| Formula | Functional | Ge-Ge distance to the leaving ligand in the reactant [Å] | Total Wiberg-Mayer bond order to the leaving ligand | Relaxed force constant of the bond that breaks [N/m] | Bader charge on the leaving ligand in the reactant [e] | Electronic dissociation energy to unrelaxed fragments [kJ/mol] |
|---|---|---|---|---|---|---|
| gas-phase reaction GeMe3(GeH3) → GeMe3 + GeH3 | PBE0-D3(BJ) | 2.417 | 0.94 | 151 | -0.11 | 302 |